MS-B86bl predicts that orthorhombic Sc$_3$Se$_2$S (space group Immm) (remark: doubtful: it includes the strain energy of another functional's geometry) has a formation energy of -1.7 eV/atom.